Simulation summary

Formula & Space group & System & Theory & Remark & Result \\
\hline
BeZn$_{2}$SSe$_{2}$(100) & Imm2 & 3.8 Å thick & r²SCAN & - & E$_{vac}$ − E$_{CBM}$ 2.7 eV \\
Fe$_{3}$Pt$_{2}$ & - & slab model of the (001) surface, t$_{film}$ ≈ 9 Å, surface ∥ parent {100}_cubic, outermost Fe → Mn & r²SCAN & - & electronic density of states near the Fermi level (within about 0.2 eV) 0.590 states/eV per atom; spin polarization near the Fermi level -42.14 %; largest atomic spin magnetic moment 4.125 Bohr magnetons \\
RuTlOCl$_{4}$ & C2/m & 2D slab, 1L & r²SCAN+rVV10 & doubtful & electron work function 6.8 eV \\
AgIn$_{5}$S$_{4}$Se$_{4}$ & P$\bar{4}$2m & neutral antisite S on the Se sublattice (S$_\text{Se}$), supercell of 28 atoms & r²SCAN & - & average outward breathing displacement of the defect's nearest neighbours -0.043 Å; largest displacement magnitude among host-lattice atoms 0.080 Å \\
UPO$_{4}$Cl(001) & Cmcm & 7.0 Å thick & PBEsol+SOC & - & E$_{vac}$ − E$_{CBM}$ 4.5 eV \\
Ca$_{3}$Pt$_{7}$Cu$_{2}$ & C2/m & neutral antisite Cu on the Pt sublattice (Cu$_\text{Pt}$) (6-fold site), 36 atoms per supercell, pure elements as reference & r²SCAN & - & formation energy E$_{f}$ 0.7 eV \\
post-perovskite CaRuO$_{3}$ & - & - & MS2 & doubtful: it includes the strain energy of another functional's geometry & enthalpy of formation -2.0 eV/atom \\
CoTeBr & C2/m & - & optB88-vdW & - & calculated energy gap 0.3 eV \\
TaRh$_{2}$Al & - & slab model of the (110) surface, approximately 10 Å thick, with Ga on the outermost Al sites & HSE06 & - & calculated energy gap 0.0 eV \\
Cs$_{2}$NaMnH$_{6}$ & P$\bar{3}$m1 & neutral vacant H site (Va$_\text{H}$), 30 atoms per supercell, pure elements as reference & vdW-DF-cx & doubtful: it includes the strain energy of another functional's geometry & formation energy E$_{f}$ 1.2 eV \\
Al$_{4}$GaSb$_{3}$Se$_{3}$ & Pmm2 & - & MS0 & doubtful: it includes the strain energy of another functional's geometry & enthalpy of formation -0.5 eV/atom \\
Zr2Pt3Se10 & C2/m & sheet, 2 layers & HSE06+D3(BJ) & - & calculated energy gap 1.2 eV \\
Ta15ScNb14C15 & P31m & - & r²SCAN & - & cell parameter a 5.411 Å; cell parameter along the c axis 24.87 Å \\
Ge$_{4}$SSe$_{3}$ & P2$_{1}$/m & 2D slab, thickness of 2 layers & GW (G₀W₀@r²SCAN) & - & calculated direct band gap 1.958 eV \\
HfGe & Fm-3m & (001) surface, 16.1 Å film & WC & - & electronic density of states near the Fermi level (within about 0.2 eV) 0.230 states/eV per atom \\
CuAg$_{3}$V$_{4}$O$_{12}$ & Immm & - & PBEsol & doubtful: the cell and its end members may not have kept one structure & mixing enthalpy with respect to Im$\bar{3}$ CuVO$_{3}$ and Im$\bar{3}$ AgVO$_{3}$ -1.888 meV per atom \\